Calculations on a Zn atom (neighbours O at 1.92, 1.98, 1.99 and 2.05 Å; H at 1.79 Å; nearest metal Ga at 2.96 Å; 1.79 Å from the defect) at interstitial H (charge 0; as H on metal; nearest metals Zn at 1.8 Å, Zn at 1.9 Å, Zn at 2.2 Å, Zn at 2.6 Å and Zn at 2.8 Å) in amorphous GaZnO_x (Ga/Zn = 1/1) with r2SCAN (remark: a learned potential made the glass; the structure isn't a minimum in HSE06; this form is never the stable one in HSE06) yield a net s spin on the atom (in its PAW sphere) of -0.009 electrons, a net p spin on the atom (in its PAW sphere) of -0.001 electrons and a net d spin on the atom (in its PAW sphere) of 0.083 electrons.
Calculations on an H atom (neighbours Zn at 1.79 Å (which has 5 O), Zn at 1.82 Å (3 O); nearest O at 2.31 and 2.51 Å) at interstitial H (charge 0; as H on metal; nearest metals Zn at 1.8 Å, Zn at 1.8 Å, Zn at 2.8 Å, Ga at 3.1 Å and Ga at 3.1 Å) in low-density amorphous InGaZnO4 (5.53 g/cm³) with r2SCAN (remark: a learned potential made the glass; the structure isn't a minimum in HSE06; this form is never the stable one in HSE06) yield a net s spin on the atom (in its PAW sphere) of 0.179 electrons.
With HSE06 on r2SCAN geometries, we obtain for a Zn atom (neighbours O at 1.96, 1.99, 2.00, 2.08 and 2.19 Å; nearest metal Ga at 2.79 Å; 4.41 Å from the defect) at interstitial H (charge 0; as H on metal; nearest metals Zn at 1.7 Å, Zn at 1.8 Å, Zn at 2.1 Å, Ga at 3.3 Å and Ga at 3.5 Å) in amorphous GaZnO_x (Ga/Zn = 2/1) (remark: a learned potential made the glass; this form is never the stable one in HSE06) a net s spin on the atom (in its PAW sphere) of -0.006 electrons, a net p spin on the atom (in its PAW sphere) of -0.004 electrons and a net d spin on the atom (in its PAW sphere) of 0.031 electrons.
With r2SCAN, we obtain for an O atom (neighbours Ga at 1.86 Å (which has 4 O), Zn at 1.94 Å (4 O), Ga at 2.03 Å (4 O); 2.26 Å from the defect) at an O vacancy holding two H (charge +1; as one H on metal and a hydroxyl; the missing O was bonded to 3 Ga; nearest metals Ga at 1.8 Å, Ga at 1.9 Å, Ga at 2.3 Å, Zn at 2.8 Å and Ga at 3.0 Å) in amorphous GaZnO_x (Ga/Zn = 5/1) (remark: a learned potential made the glass; this form is never the stable one in HSE06) a net s spin on the atom (in its PAW sphere) of 0.009 electrons and a net p spin on the atom (in its PAW sphere) of 0.067 electrons.
With r2SCAN, we obtain for a Zn atom (neighbours O at 1.89, 1.95 and 1.97 Å; nearest metal Ga at 2.55 Å; 5.38 Å from the defect) at an O vacancy holding one H (charge 0; as H on metal; the missing O was bonded to 2 Ga and 1 Zn; nearest metals Zn at 1.6 Å, Ga at 1.8 Å, Zn at 3.0 Å, Ga at 3.0 Å and Zn at 3.4 Å) in amorphous Ga-Zn oxide (Ga:Zn = 1:2) (remark: a learned potential made the glass; this form is never the stable one in HSE06) a net s spin on the atom (in its PAW sphere) of 0.043 electrons, a net p spin on the atom (in its PAW sphere) of 0.063 electrons and a net d spin on the atom (in its PAW sphere) of 0.017 electrons.
Calculations on a Ga atom (neighbours O at 1.80, 1.87 and 1.88 Å; H at 1.67 Å; nearest metal Zn at 3.04 Å; 1.67 Å from the defect) at an O vacancy holding one H (charge 0; as H on metal; the missing O was bonded to 3 In and 1 Ga; nearest metals In at 2.0 Å, Ga at 2.1 Å, In at 2.2 Å, In at 2.3 Å and Zn at 3.2 Å) in amorphous In-Ga-Zn oxide (In:Ga:Zn = 3:1:2) with LAK on r2SCAN geometries (remark: a learned potential made the glass; it may ionize in a larger cell; this form is never the stable one in HSE06) yield a net s spin on the atom (in its PAW sphere) of 0.011 electrons, a net p spin on the atom (in its PAW sphere) of 0.022 electrons and a net d spin on the atom (in its PAW sphere) of 0.005 electrons.
With LAK on r2SCAN geometries, we obtain for an O atom (neighbours Zn at 1.96 Å (which has 3 O), Zn at 2.02 Å (4 O), In at 2.19 Å (6 O), Ga at 2.23 Å (6 O), In at 2.37 Å (4 O); 3.15 Å from the defect) at an O vacancy holding one H (charge 0; as H on metal; the missing O was bonded to 2 Ga and 1 Zn; nearest metals In at 1.9 Å, Zn at 2.2 Å, Ga at 2.7 Å, In at 3.0 Å and Ga at 3.1 Å) in amorphous mixed oxide of indium, gallium and zinc in the atomic proportions 1:1:2 (remark: a learned potential made the glass; it may ionize in a larger cell; this form is never the stable one in HSE06) a net s spin on the atom (in its PAW sphere) of 0.011 electrons and a net p spin on the atom (in its PAW sphere) of 0.089 electrons.
Calculations on an In atom (neighbours O at 2.11, 2.13, 2.17, 2.17, 2.23 and 2.36 Å; nearest metal Zn at 2.92 Å; 5.3 Å from the defect) at an O vacancy (charge +1; the missing O was bonded to 2 In and 1 Ga; nearest metals Ga at 1.9 Å, In at 2.2 Å, In at 2.3 Å, Zn at 2.9 Å and In at 3.7 Å) in amorphous In-Ga-Zn oxide (In:Ga:Zn = 1:2:1) with r2SCAN (remark: a learned potential made the glass; this form is never the stable one in HSE06) yield a net s spin on the atom (in its PAW sphere) of 0.002 electrons, a net p spin on the atom (in its PAW sphere) of 0.002 electrons and a net d spin on the atom (in its PAW sphere) of 0.001 electrons.
Calculations on an O atom (neighbours Zn at 1.92 Å (which has 4 O), Zn at 2.02 Å (4 O), Zn at 2.04 Å (4 O), In at 2.16 Å (5 O); 2.46 Å from the defect) at interstitial H (charge 0; as H on metal; nearest metals Zn at 1.8 Å, Zn at 1.8 Å, Zn at 2.4 Å, Zn at 3.0 Å and Zn at 3.1 Å) in amorphous InZnO_x (In/Zn = 1/3) with HSE06 on r2SCAN geometries (remark: a learned potential made the glass; the structure isn't a minimum in HSE06; this form is never the stable one in HSE06) yield a net s spin on the atom (in its PAW sphere) of 0.004 electrons and a net p spin on the atom (in its PAW sphere) of 0.094 electrons.
Calculations on an O atom (neighbours Zn at 1.97 Å (which has 3 O), Zn at 2.03 Å (4 O), In at 2.13 Å (5 O), In at 2.22 Å (6 O); 2.93 Å from the defect) at an O vacancy (charge +1; the missing O was bonded to 1 In and 2 Zn; nearest metals Zn at 1.7 Å, Zn at 1.9 Å, In at 2.1 Å, Zn at 3.4 Å and Zn at 3.5 Å) in amorphous InZnO_x (In/Zn = 1/1) with r2SCAN (remark: a learned potential made the glass; this form is never the stable one in HSE06) yield a net s spin on the atom (in its PAW sphere) of 0.003 electrons and a net p spin on the atom (in its PAW sphere) of 0.041 electrons.
With HSE06 on r2SCAN geometries, we obtain for an O atom (neighbours Zn at 1.94 Å (which has 3 O), Zn at 1.96 Å (4 O), Zn at 1.97 Å (4 O), Zn at 2.06 Å (4 O); 3.21 Å from the defect) at an O vacancy (charge +1; the missing O was bonded to 4 Zn; nearest metals Zn at 1.8 Å, Zn at 2.0 Å, Zn at 2.2 Å, Zn at 2.7 Å and Zn at 3.6 Å) in amorphous GaZnO_x (Ga/Zn = 1/5) (remark: a learned potential made the glass; this form is never the stable one in HSE06) a net s spin on the atom (in its PAW sphere) of 0.005 electrons and a net p spin on the atom (in its PAW sphere) of 0.042 electrons.
Calculations on an In atom (neighbours O at 2.05, 2.11, 2.14, 2.23 and 2.26 Å; nearest metal In at 3.14 Å; 2.35 Å from the defect) at an O vacancy (charge +1; the missing O was bonded to 4 In; nearest metals In at 2.2 Å, In at 2.2 Å, In at 2.3 Å, In at 2.7 Å and In at 3.8 Å) in amorphous mixed oxide of indium, gallium and zinc in the atomic proportions 4:1:1 with r2SCAN (remark: a learned potential made the glass; it may ionize in a larger cell; this form is never the stable one in HSE06) yield a net s spin on the atom (in its PAW sphere) of 0.012 electrons, a net p spin on the atom (in its PAW sphere) of 0.007 electrons and a net d spin on the atom (in its PAW sphere) of 0.004 electrons.
With r2SCAN, we obtain for an O atom (neighbours Ga at 1.97 Å (which has 4 O), Ga at 2.02 Å (5 O), In at 2.17 Å (6 O), Ga at 2.24 Å (4 O); 2.66 Å from the defect) at an O vacancy (charge +1; the missing O was bonded to 3 Ga; nearest metals Ga at 1.6 Å, Ga at 1.9 Å, Ga at 2.2 Å, In at 3.2 Å and Ga at 3.7 Å) in amorphous InGaO_x (In/Ga = 1/2) (remark: a learned potential made the glass; this form is never the stable one in HSE06) a net s spin on the atom (in its PAW sphere) of 0.013 electrons and a net p spin on the atom (in its PAW sphere) of 0.099 electrons.
Calculations on a Zn atom (neighbours O at 1.93, 1.98, 2.07 and 2.09 Å; H at 1.83 Å; nearest metal Ga at 2.84 Å; 1.83 Å from the defect) at interstitial H (charge 0; as H on metal; nearest metals Zn at 1.8 Å, Zn at 1.8 Å, Ga at 2.9 Å, Ga at 2.9 Å and Zn at 3.2 Å) in amorphous mixed oxide of indium, gallium and zinc in the atomic proportions 1:3:6 with LAK on r2SCAN geometries (remark: a learned potential made the glass; the structure isn't a minimum in HSE06; this form is never the stable one in HSE06) yield a net s spin on the atom (in its PAW sphere) of -0.010 electrons, a net p spin on the atom (in its PAW sphere) of -0.003 electrons and a net d spin on the atom (in its PAW sphere) of 0.047 electrons.
With HSE06 on r2SCAN geometries, we obtain for an O atom (neighbours Ga at 1.85 Å (which has 4 O), Zn at 1.92 Å (4 O), In at 2.08 Å (4 O); 3.16 Å from the defect) at an O vacancy holding one H (charge 0; as H on metal; the missing O was bonded to 1 In and 2 Ga; nearest metals Ga at 1.9 Å, In at 1.9 Å, Ga at 2.1 Å, Ga at 3.1 Å and Ga at 3.6 Å) in amorphous mixed oxide of indium, gallium and zinc in the atomic proportions 2:3:1 (remark: a learned potential made the glass; this form is never the stable one in HSE06) a net s spin on the atom (in its PAW sphere) of 0.007 electrons and a net p spin on the atom (in its PAW sphere) of 0.042 electrons.
With HSE06 on r2SCAN geometries, we obtain for a Ga atom (neighbours O at 1.89, 1.90, 1.98, 2.02, 2.08 and 2.11 Å; nearest metal Ga at 2.94 Å; 4.27 Å from the defect) at an O vacancy (charge +1; the missing O was bonded to 4 Ga; nearest metals Ga at 1.7 Å, Ga at 2.1 Å, Ga at 2.2 Å, Ga at 2.3 Å and Ga at 3.3 Å) in a-Ga2O3 (remark: a learned potential made the glass; this form is never the stable one in HSE06) a net s spin on the atom (in its PAW sphere) of 0.003 electrons, a net p spin on the atom (in its PAW sphere) of 0.003 electrons and a net d spin on the atom (in its PAW sphere) of 0.002 electrons.
With HSE06 on r2SCAN geometries, we obtain for an O atom (neighbours Ga at 1.84 Å (which has 4 O), Zn at 1.93 Å (4 O), In at 2.10 Å (3 O); 3.16 Å from the defect) at an O vacancy holding two H (charge +1; as one H on metal and a hydroxyl; the missing O was bonded to 2 In and 1 Ga; nearest metals Ga at 1.9 Å, In at 2.4 Å, In at 2.5 Å, Zn at 3.2 Å and Zn at 3.7 Å) in amorphous mixed oxide of indium, gallium and zinc in the atomic proportions 5:1:6 (remark: a learned potential made the glass; this form is never the stable one in HSE06) a net s spin on the atom (in its PAW sphere) of 0.009 electrons and a net p spin on the atom (in its PAW sphere) of 0.048 electrons.
With HSE06 on r2SCAN geometries, we obtain for an O atom (neighbours Ga at 1.86 Å (which has 4 O), Ga at 1.89 Å (5 O), Ga at 1.89 Å (4 O); H at 2.23 Å; 2.23 Å from the defect) at interstitial H (charge 0; as H on metal; nearest metals Ga at 2.1 Å, Ga at 2.1 Å, Ga at 2.6 Å, Ga at 3.0 Å and Ga at 3.1 Å) in amorphous InGaO_x (In/Ga = 1/5) (remark: a learned potential made the glass; this form is never the stable one in HSE06) a net s spin on the atom (in its PAW sphere) of 0.004 electrons and a net p spin on the atom (in its PAW sphere) of 0.061 electrons.
With LAK on r2SCAN geometries, we obtain for an In atom (neighbours O at 2.08, 2.11, 2.20, 2.20 and 2.32 Å; nearest metal Zn at 3.14 Å; 2.27 Å from the defect) at an O vacancy (charge +1; the missing O was bonded to 2 In and 2 Zn; nearest metals Zn at 2.2 Å, In at 2.2 Å, In at 2.3 Å, Zn at 2.5 Å and Zn at 3.5 Å) in amorphous mixed oxide of indium, gallium and zinc in the atomic proportions 2:1:1 (remark: a learned potential made the glass; it may ionize in a larger cell; this form is never the stable one in HSE06) a net s spin on the atom (in its PAW sphere) of 0.029 electrons, a net p spin on the atom (in its PAW sphere) of 0.022 electrons and a net d spin on the atom (in its PAW sphere) of 0.008 electrons.
With HSE06 on r2SCAN geometries, we obtain for an H atom (neighbours Ga at 2.20 Å (which has 3 O); nearest O at 2.68 and 2.76 Å; H at 0.771 Å) at an O vacancy holding two H (charge +1; as H2; the missing O was bonded to 3 Ga; nearest metals Ga at 1.9 Å, Ga at 2.4 Å, Ga at 2.8 Å, Ga at 3.0 Å and Ga at 3.2 Å) in amorphous mixed oxide of indium, gallium and zinc in the atomic proportions 1:4:1 (remark: a learned potential made the glass; this form is never the stable one in HSE06) a net s spin on the atom (in its PAW sphere) of -0.012 electrons.
With HSE06 on r2SCAN geometries, we obtain for an O atom (neighbours In at 2.10 Å (which has 5 O), In at 2.12 Å (5 O), In at 2.24 Å (6 O), In at 2.49 Å (5 O); 2.94 Å from the defect) at an O vacancy (charge +1; the missing O was bonded to 3 In; nearest metals In at 2.1 Å, In at 2.4 Å, In at 3.2 Å, In at 3.3 Å and Ga at 3.5 Å) in amorphous In-Ga-Zn oxide (In:Ga:Zn = 3:2:1) (remark: a learned potential made the glass; it may ionize in a larger cell; this form is never the stable one in HSE06) a net s spin on the atom (in its PAW sphere) of 0.011 electrons and a net p spin on the atom (in its PAW sphere) of 0.019 electrons.